DFT results

RP-structured Sr₄Hf₃O₁₀, (001) layer biaxially strained by +2%, P21/c space group
functional: PBEsol
remark: not checked against measurements; the Ruddlesden-Popper cell can't hold tilts that may lower it
lowest zone-centre optical mode frequency (34-atom cell, LO–TO splitting neglected): 52 cm^-1
frequency of the hardest optical Γ mode in the 34-atom cell with no LO-TO correction: 776 cm^-1

SiMe3Cl adsorbed on amorphous Ta2O5 with 4.7 OH per nm², intact molecule, surface coverage 0.79 nm^-2
functional: r2SCAN+rVV10
remark: not checked against measurements; one small patch, and a learned potential made the glass; the surface is metastable, as it has a lower form; at best metastable, as a reacted form is lower in r2SCAN+rVV10
E_slab+ads − E_slab − E_ads,free: -0.80 eV

reaction Si3H8* + Cl* → SiH3SiH2SiH2* + HCl* on Si-terminated PtSi(011) (axes b < a < c) precovered with 6.3 Cl per nm², slab cell with a surface area of 1.58 nm²
functional: RPBE//rev-vdW-DF2
remark: the layer rearranges into a higher form than its reference, and a lower one may exist
activation energy Ea (reference: reactants adsorbed separately): 2.64 eV

Co(CO)₃(NO)* → Co(CO)₃* + NO* on the (110) face of CoAl, Al/Co-terminated, with 2.2 CH₃CH(CH₂)CH₃ nm⁻² preadsorbed, slab cell with a surface area of 0.91 nm²
functional: RPBE//rev-vdW-DF2
remark: an adsorbed state may be short-lived; it may split as it lands; the layer rearranges into a higher form than its reference, and a lower one may exist; the barrier may be far too high, as the top wasn't joined to the reactant; no saddle, as the path falls straight to the products
barrier along the proposed path, relative to the adsorbed reactant: 0.62 eV

(101) face of alpha-cristobalite SiO₂ carrying 4.9 hydroxyls per square nanometre as single silanols, C atom (in C6H8Ir; bonded to 2 H and 2 C; one of 2 alike) of the adsorbed product of the step O-H* + Ir(MeCp)(chd) → O-Ir(chd)* + MeCpH (chd = 1,3-cyclohexadiene), surface coverage 0.61 nm⁻²
functional: HSE06 ΔSCF on r2SCAN+rVV10 geometries
remark: its lab check passed, but had no case like this; the product may have lower forms
C 1s binding energy (referenced to the vacuum level of the adsorbate-free surface, calibrated to one measured line): 290.40 eV

ferroelectric LN (R3c, rhombohedral), Ni substituting for Nb
functional: DD-RSH-CAM
remark: less sure for a partly filled d or f shell; a charge may not be stable; this method missed its lab check
trap level Et − Ev (+2/0): 2.26 eV
trap depth Ec − Et (+2/0): 3.93 eV
trap level Et − Ev (0/−3): 2.56 eV
trap depth Ec − Et (0/−3): 3.64 eV

a shorted capacitor of polar (Pca21) Hf0.5Zr0.5O2 (001) on Ti-ended TiN(111) and under Nb-ended NbN(111), 8 cation planes thick, ordered alloy, rock-salt TiN and rock-salt NbN strained to fit the film, abrupt single-domain model, polarization counted from cubic fluorite, polarized away from the top interface, planes counted from the interface that the polarization points away from
functional: r2SCAN+rVV10
remark: not checked against measurements; an electrode reconstructed; the film became distorted at an interface
layer-resolved density of states at EF for cation layer 7: 0.055 per eV per cation
layer-resolved density of states at EF for cation layer 8: 0.30 per eV per cation

Ge(100)-(2×1) passivated with one I per dimer atom (two per dimer), etch step (*Ge)2(*GeI)GeI + HF(g) → (*Ge)2GeIF + *GeHI (HF breaking the Ge-Ge dimer bond), 1.28 nm² slab cell
functional: transition-state theory on rev-vdW-DF2//r2SCAN+rVV10
remark: r2SCAN+rVV10 missed its lab check on barriers; a lower path may exist
base-10 logarithm of the forward rate per unoccupied site in s⁻¹, from the gas at 1 Torr, 25 °C: -27.1
base-10 logarithm of the forward rate per unoccupied site in s⁻¹, from the gas at 1 Torr, 250 °C: -14.2
base-10 logarithm of the forward rate per unoccupied site in s⁻¹, from the gas at 1 Torr, 600 °C: -7.2
log10 k_ads→TS (s⁻¹) at 25 °C, adsorbed state as reactant: -21.5
log10 k_ads→TS (s⁻¹) at 250 °C, adsorbed state as reactant: -7.5